First-principles data

AlIn2PSb2(100) surface in I-4m2, 6.6 Å slab by r²SCAN -> surface energy σ 0.60 J/m²
Ca2O4Zr(100) surface in Pbam, 5.7 Å slab by r²SCAN -> surface energy σ 1.56 J/m²
Al2In3PSb4(010) surface in Cm, 8.8 Å slab by PBEsol -> IP 4.80 eV
KHgSe in C2/m, (001) surface, 7.2 Å film by r²SCAN -> mean nearest-neighbour (NN) spacing 2.940 Å, separation of the film's two opposite outermost atomic planes 4.338 Å, shortest interatomic distance d_min 2.759 Å
La2MgO6Si in R-3, copper on the magnesium site (CuMg), sublattice concentration 1/7 by PBEsol -> calculated largest energy gap near the Fermi level 2.818 eV, calculated HOMO-LUMO energy gap ΔEHL 0.000 eV
Cs4La4Bi4SeS in Cmmm by r²SCAN -> Se–neighbour distance averaged over the 4 closest atoms 2.883 Å
Mn2SiY(11-20) surface in R3m, 5.8 Å slab by r²SCAN (remark: doubtful) -> work function φ 3.92 eV
As2Ga4InSb3 in R3m, phosphorus on the antimony site (PSb) (site 3 of 3), sublattice concentration 1/9 by r²SCAN -> ΔE_sub -0.30 eV
CdMgTe3Zn(010) surface in Imm2, 8.9 Å slab by r2SCAN+rVV10 -> surface energy σ 0.41 J/m²
AuBi(110) surface in Fm-3m, 6.2 Å slab by HISS+SOC (remark: doubtful) -> density of states N(E) averaged over approximately EF ± 0.2 eV 0.422 states/eV per atom
Ge3SiSn4 in Pm by r²SCAN -> lattice parameter a 7.469 Å, lattice parameter b 4.280 Å, unit cell dimension c 14.21 Å
Y2CuAs2 in P63/mmc by LDA (remark: doubtful) -> density of states N(E) averaged over approximately EF ± 0.2 eV 0.349 states/eV per atom
AlCr4Nb5 in P4/mmm, neutral antisite aluminum on the niobium sublattice (AlNb) (8-fold site), 40 atoms per supercell, pure elements as reference by PBEsol -> formation energy E_f 0.45 eV
FeSSe(010) surface in P21/c, 11.0 Å slab by TASK -> conduction band minimum below the vacuum level 3.99 eV
Au3Ca2Zn6 in P-62m by PET-OMat-S (machine-learned potential) -> single-crystal elastic constant C44 18.51 GPa, νH 0.385, speed of sound (longitudinal, polycrystalline) 3.016 km/s, polycrystalline transverse sound velocity 1.304 km/s, ΘD (elastic) 161.4 K
Al3CuRh4 in R-3m, neutral missing aluminum atom (VAl) (8-fold site), 32 atoms per supercell, pure elements as reference by r²SCAN (remark: doubtful: two programs disagree under PBEsol) -> formation energy E_f 4.01 eV
FeMnSi2 in P4/mmm by SCAN+rVV10 (remark: doubtful: a missing or small moment may come from starting with too little spin, or none) -> density of states N(E) averaged over approximately EF ± 0.4 eV 0.707 states/eV per atom
Cu2GaRuSc4 in R-3m, silicon on the gallium site (SiGa), sublattice concentration 1/4 by optB88-vdW (remark: doubtful: it includes the strain energy of another functional's geometry) -> ΔE_sub -0.15 eV
S4VW in Pmma by BEEF-vdW -> density of states N(E) averaged over approximately EF ± 0.4 eV 0.511 states/eV per atom
Cd3Mg2SSe4 in R3m by HSE06 -> lattice parameter a 4.251 Å, unit cell dimension c 52.11 Å, density ρ 4.483 g/cm³, mean nearest-neighbour (NN) spacing 2.585 Å, shortest interatomic distance d_min 2.540 Å
ScCuSnS3 in Cmc21 by r²SCAN -> V/N 20.4 Å³ per atom
BRh6Sc2 in Fm-3m, neutral antisite scandium on the rhodium sublattice (ScRh), 36 atoms per supercell, pure elements as reference by PBEsol -> formation energy E_f -0.03 eV
Hg2MgS3Se2Zn2 in C2 by revPBE0 (remark: doubtful: it includes the strain energy of another functional's geometry) -> energy relative to the composition-weighted average of MgZn4S3Se2 and MgHg4S3Se2 in their I-4m2 forms 4.047 meV atom⁻¹
B4Ir4RhY2 in Fmmm, neutral missing iridium atom (VIr) (site 2 of 2), 33 atoms per supercell, pure elements as reference by MS-B86bl (remark: doubtful: it includes the strain energy of another functional's geometry) -> formation energy E_f 2.84 eV
LiScSi2O6 in C2/c, (001) surface, 5.0 Å film by MS-PBEl (remark: doubtful: it includes the strain energy of another functional's geometry) -> surface energy σ 1.30 J/m²
Al2La4O in I4/mmm by HSE06 -> density of states N(E) averaged over approximately EF ± 0.4 eV 0.615 states/eV per atom
Au2InMg3(101) surface in P4/mmm, 9.5 Å slab by v2-sregTM -> work function φ 3.93 eV
AuNb8(110) surface in I4/mmm, 13.7 Å slab by LDA -> work function φ 4.29 eV
TiSi3C4 in Cm, (010) surface, 7.8 Å film by PBEsol -> surface energy σ 2.27 J/m²
ScSnZn in Pnma, neutral antisite zinc on the tin sublattice (ZnSn), 24 atoms per supercell, pure elements as reference by r2SCAN+SOC (remark: doubtful: it includes the strain energy of another functional's geometry) -> formation energy E_f 0.14 eV
Mg4NbSbAs6 in Cm by LAK -> median optical transition energy 3.386 eV
Br6HgRbSc in P312 by HSEsol (remark: doubtful) -> directionally averaged hole effective mass (harmonic mean) 3.201 mₑ